DFT results

Ba$_{15}$SrZr$_{12}$Ti$_{4}$O$_{48}$ (space group Cm) by r2SCANh → ΔH$_{f}$ -3.56 eV per atom
bismuth indium telluride (Bi$_{3}$InTe$_{6}$) (space group R3m) by r2SCAN+rVV10 → ΔH$_{f}$ -0.29 eV per atom
Hf4BN2 (space group C2/m), (31-1) surface, slab: large by DFT-r2SCAN → S adsorption energy (r2SCAN) -3.84 eV
Al2Se2S (space group Cc) by DFT-r2SCAN → self-trapping energy of the hole polaron 0.13 eV, self-trapped hole (STH) level above E$_{v}$ 0.68 eV
tetragonal BaMoO$_{4}$ by r2SCAN+U, at the ground state's structure → Ce(III) 5d level depth below E$_{C}$ (est.) 0.33 eV
spinel CaCr$_{2}$O$_{4}$ by r2SCAN+U → net magnetization 0.86 μB/atom
Cd31MoO16Te16 (space group C2) by DFT-HSE06 → calculated electronic band gap 0.00 eV
yttrium zirconium nitride (YZr$_{3}$N$_{4}$) (space group Pm$\bar{3}$m), interstitial B atom by DFT-r2SCAN → change in the cell's net magnetic moment due to a single boron interstitial 0.00 Bohr magnetons
barium yttrium palladium boride (BaYPd$_{8}$B$_{2}$) (space group P6/mmm), (0001) slab by DFT-r2SCAN → surface energy per unit area 1.14 J/m²
Gd-Hg compound Gd$_{3}$Hg$_{5}$ (space group Cmcm) by DFT-r2SCAN → average volume per atom 25.1 Å³ per atom
CuAlTe2 (space group I-42d), Cu vacancy by the study of a defect (r2SCAN+rVV10, against HSE06's band edges) → ΔH$_{f}$ of the defect at E$_{F}$ = E$_{VBM}$ + E$_{g}$/2 in its most favorable growth limit -0.58 eV
nickel silicide (Ni$_{7}$Si) (space group Fm$\bar{3}$m) by DFT-r2SCAN → bulk modulus B 224 GPa
barium chromium niobium oxide (Ba$_{8}$CrNb$_{7}$O$_{28}$) (space group Cm) by DFT-HSE06 → calculated electronic band gap 2.56 eV
palladium selenide (Pd$_{2}$Se) (space group Pnma), (211) slab by r2SCAN+rVV10 → surface energy per unit area 0.83 J/m²
(331)-oriented cubic Laves phase CaPd$_{2}$ surface by DFT-r2SCAN → surface energy per unit area 1.24 J/m²
Cu2HgSiTe3S (space group Cm) by DFT-HSE06 → calculated E$_{g}$ (direct) 0.89 eV, calculated band gap with SOC 0.68 eV
Rb2ZnGeTe4 (space group C2/c) by DFT-HSE06 → ΔH$_{f}$ -0.71 eV per atom
potassium gold telluride (KAuTe) (space group P6$_{3}$/mmc), (11$\bar{2}$4) slab by DFT-r2SCAN → ionization potential (IP) 4.04 eV
zirconium copper germanide (Zr$_{3}$Cu$_{4}$Ge$_{2}$) (space group P$\bar{6}$2m) by DFT-r2SCAN → bulk modulus B 145 GPa
BaTl8 (space group I4/mmm), (20-3) surface by r2SCAN+rVV10 → E$_{vac}$ − E$_{F}$ 3.41 eV
Cu2CdIn2Se5 (space group Cm) by DFT-HSE06 → calculated electronic band gap 0.57 eV
Dion–Jacobson RbSr$_{2}$Nb$_{3}$O$_{10}$ by DFT-r2SCAN → D$_{calc}$ 4.93 g/cm3, energy relative to competing phases -5 meV per atom, cohesive energy of the solid 6.31 eV per atom
yttrium titanium nitride (Y$_{3}$Ti$_{5}$N$_{8}$) (space group R$\bar{3}$m), (01$\bar{1}$2) slab by DFT-r2SCAN → surface energy per unit area 1.11 J/m²
Al$_{2}$CTe (space group I$\bar{4}$2d), interstitial Co atom by r2SCAN, against HSE06's band edges → position of the defect's donor level below E$_{CBM}$ 0.08 eV, ionisation energy of the defect's deepest level with respect to the closer band edge 0.42 eV